Calculated properties

| Formula | Space group | Method | Volume [Å³/atom] |
|---|---|---|---|
| CaIrAlO6 | P-31c | SevenNet-0 (machine-learned potential) | 12.4 |